Computed values

- hexagonal AlTa2B6 (space group P6/mmm): PBE calculated density 9.24 g/cm^3, cohesive energy 6.80 eV atom⁻¹, D(EF) 0.27 per eV per atom